DFT results

Compound & Symmetry & Case & Functional & Remark & Result \\
\hline
hexagonal rubidium cobalt oxide RbCoO$_2$ & No. 194 & - & LDA+U & - & theoretical E$_g$ (direct) 2.393 eV \\
trigonal SnV$_2$S$_5$Te & No. 156 & (0001)-plane biaxial strain: +1.5%, cell clamped out of plane & r2SCAN+D3(BJ) & - & average nearest-neighbor distance 2.499 Å; smallest first-neighbour distance of vanadium 2.364 Å; longest V–neighbour distance in the first coordination sphere 2.446 Å \\
rhombohedral DyPo & No. 166 & - & r²SCAN & doubtful: it includes the strain energy of another functional's geometry & ΔE$_f$ -1.42 eV atom⁻¹ \\
CaAg2Ga3 & P6/mmm & - & r²SCAN & - & density 6.720 g/cm3; average nearest-neighbor distance 2.793 Å; unit cell dimension a 5.474 Å; lattice parameter c 4.427 Å; ⟨d$_{NN}$⟩ (Ca site, 18-fold coordination) 3.400 Å \\
wolframite-type GaNbO$_4$ & - & - & GW (G0W0 from r2SCAN) & - & theoretical E$_g$ (direct) 4.807 eV \\
triclinic C$_5$H$_{13}$N$_3$O$_3$ & No. 2 & under biaxial strain of +2% in the (001) plane & rev-vdW-DF2 & - & theoretical band gap E$_g$ 3.72 eV \\
monoclinic GeCl$_2$Br$_2$ & No. 15 & under 3 GPa & DD-RSH-CAM & - & theoretical band gap E$_g$ 5.91 eV \\
urea phase I (CH$_4$N$_2$O) & - & - & HSE12s & - & electron band mass 0.76 m_0 \\
rhombohedral SrCdS$_2$O$_8$ & No. 148 & using the SrMgS$_2$O$_8$ cell parameters & HSE & - & theoretical E$_g$ (direct) 7.116 eV \\
orthorhombic Nb-Cu compound NbCu$_2$ & No. 71 & - & PET-OMat-S (machine-learned potential) & doubtful: it relaxed to a cell whose proportions differ from the given one's by over 8% & lowest optical phonon frequency at Γ (imaginary shown as negative) 149.1 cm⁻¹ \\
tetragonal ordered BaZr$_{0.75}$Ti$_{0.25}$O$_3$ & No. 123 & under 8 GPa & GGA-PBEsol & - & average volume per atom 13.5 Å3/atom \\
cubic Nb-Co-Cu compound NbCoCu$_4$ & No. 216 & (001)-plane biaxial strain: +3%, cell clamped out of plane & BEEF-vdW & - & strain energy per atom 23.79 meV/atom; average of the two in-plane principal stresses (tension taken as positive) 9.399 GPa \\
tetragonal Fe-Ir compound Fe$_5$Ir$_4$ & No. 139 & strained +2.4% in shear between [110] and [001] & r²SCAN & not the ground state & mean density of states in a window of roughly ±0.2 eV centred on E$_F$ 0.909 states/eV per atom; spin polarization near E$_F$ -5.54 %; maximum atom-resolved spin moment 2.838 μ_B \\
orthorhombic Co-Pd-Ni compound Co$_6$Pd$_5$Ni & No. 71 & - & EAM (force field) & doubtful: it relaxed to a cell whose proportions differ from the given one's by over 8% & Hill shear modulus 58.68 GPa; E$_{Hill}$ 158.8 GPa; VRH Poisson's ratio 0.353; polycrystalline longitudinal elastic wave velocity v$_l$ 5.051 km/s; polycrystalline transverse sound velocity 2.404 km/s; Debye temperature from elastic constants 343.6 K \\
tetragonal Ba-Cd-In compound Ba$_2$CdIn$_7$ & No. 115 & - & r²SCAN & - & unit cell dimension a 4.951 Å; lattice parameter c 12.19 Å; density 6.619 g/cm3; average nearest-neighbor distance 3.074 Å \\
orthorhombic ordered Sr$_{1.5}$Ca$_{0.5}$Au$_3$Ag & No. 22 & under 0.5 GPa & r²SCAN & - & longest Ca–neighbour distance in the first coordination sphere 3.334 Å; relative volume variation -0.957 % \\